{"formula": "Ta3W4", "sg": "I4/mmm", "case": "(101) surface, 9.5 Å film", "xc": "r2SCAN+SOC", "theoretical band gap [eV]": 0.00}
{"formula": "cobalt(II) fluorosulfate", "sg": "P-3, No. 147", "case": "nanosheet, 2 layers", "xc": "r2SCAN+rVV10", "hole mass (harmonic mean over directions) [m_e]": 5.391, "largest spin moment on one atom [μB]": 2.687}
{"formula": "CsKO", "sg": "C2/m", "case": "neutral K interstitial, 36-atom cell", "xc": "PBEsol", "largest shift of a host atom [Å]": 1.410}
{"formula": "Ir2S3", "sg": "Pbcn", "case": "Pt substituting for Ir, 1 in 16", "xc": "HSE06", "theoretical widest gap near the Fermi level [eV]": 1.184, "theoretical gap between filled and empty levels [eV]": 0.000}
{"formula": "chromium rhodium telluride CrRh2Te4", "sg": "C2/m, No. 12", "xc": "PBEsol", "volume [Å³ per atom]": 21.7}
{"formula": "ReSeTe", "case": "S_Se defect (site 1 of 2) in a sheet, 1 in 12", "xc": "HISS+SOC", "remark": "doubtful", "ionization energy [eV]": 5.44}
{"formula": "La2TeH4", "sg": "R-3m, No. 166", "xc": "PBEsol", "bulk modulus [GPa]": 69}
{"formula": "intermetallic WMoSn", "sg": "I4/mmm, No. 139", "case": "Nb_Mo defect, 1 in 10", "xc": "HSE06", "density of states within about 0.4 eV of the Fermi level [states/eV per atom]": 0.246}